Simulation summary

| crystal | symmetry | theory | mean electron mass [electron masses] |
|---|---|---|---|
| K3Y3MnS8 | R-3m | r2SCAN+rVV10 | 1.30 |